First-principles data

Task: estimate the HSE06 hybrid DFT result for AgPtF6 (P-31c, #163).
Answer: density of states N(E) averaged over approximately E_F ± 0.4 eV 0.586 states/eV per atom

Q: What does HSE06 hybrid DFT give for ordered K2AgAuSe0.5S1.5 (Imm2, #44)?
A: The electron effective mass is 0.21 m_0.